compound  space group  system  method  remark  result
SrPdIn  P-6m2  -  r²SCAN+SOC  -  density of states N(E) averaged over approximately E_F ± 0.2 eV 0.633 states/eV per atom; Fermi-surface average of v_F 5.835 10⁵ m/s
orthorhombic tantalum arsenide  Immm  same cell size and shape as TaSi  HSE06  -  density of states N(E) averaged over approximately E_F ± 0.2 eV 0.479 states/eV per atom; Fermi-surface average of v_F 6.357 10⁵ m/s
SnCoGe  F-43m  -  r2SCAN  -  density of states N(E) averaged over approximately E_F ± 0.2 eV 0.514 states/eV per atom; Fermi-surface average of v_F 5.830 10⁵ m/s; unscreened plasma energy averaged over polarisation directions 5.209 eV; product of resistivity and electron mean free path, averaged over directions 11.15 10⁻¹⁶ Ω m²
hexagonal CoWGe  P63mc  -  HSE06  -  density of states N(E) averaged over approximately E_F ± 0.2 eV 0.495 states/eV per atom; G_H 92.44 GPa; Hill-averaged Young's modulus 240.5 GPa; C11 401.7 GPa; C12 166.6 GPa; C13 122.1 GPa
tetragonal NiFe2Mn  I4/mmm  +1% equibiaxial strain in (001)  HSE12s  doubtful: the run may have ended in a false, metastable or unconverged electronic or spin state  density of states N(E) averaged over approximately E_F ± 0.2 eV 0.470 states/eV per atom; spin polarization ratio near the Fermi energy -50.62 %; E_strain 1.661 meV per atom
Nb3V  Cmcm  -  MVS  -  density of states N(E) averaged over approximately E_F ± 0.2 eV 1.382 states/eV per atom
A15 V3Sb  -  -  optB88-vdW  -  density of states N(E) averaged over approximately E_F ± 0.2 eV 0.670 states/eV per atom
Ti3Ga5  Pmmm  -  LDA+SOC  -  density of states N(E) averaged over approximately E_F ± 0.2 eV 0.533 states/eV per atom